monoclinic ordered In2Te0.5S0.5 (C2/m, no. 12); PBEsol; ΔEf -0.22 eV per atom
La9Al3N2 (P-3m1), Cd substituting for Al (site 2 of 2), 1 in 6; HSE06; DOS within ~0.4 eV of EF 0.634 states/eV per atom
(110)-oriented tetragonal Y-Ir-In compound Y2IrIn surface (P4/mmm, no. 123), 12.1 Å thin film; PBEsol; E_vac − EF 3.54 eV
WAl5 (P6322); LDA; DOS within ~0.4 eV of EF 0.192 states/eV per atom
Mg14CuBi (P-6m2), Li substituting for Mg (next to 12 Mg), 1 in 28; r2SCAN; DOS within ~0.4 eV of EF 0.376 states/eV per atom
monoclinic Mn4CrO8 (manganese chromium oxide) (C2/m, no. 12), neutral Mn self-interstitial (Mn(i)), calculated in a cell of 26 atoms; HSE06 (remark: not the ground state); DOS within ~0.4 eV of EF 0.095 states/eV per atom; near-EF spin polarization 100 %; total spin magnetic moment of the cell 43 μB; largest single-site spin moment (m_max) 4.299 μB
(010)-oriented orthorhombic La-In compound La3In2 surface (Immm, no. 71), 3.7 Å thin film; mBEEF (remark: doubtful: it includes the strain energy of another functional's geometry); γ_surf 1.04 J m⁻²
monoclinic NaLi3PtO4 (sodium lithium platinum oxide) (Cm, no. 8); MACE-MPA-0 (machine-learned potential); ΔEf -1.47 eV per atom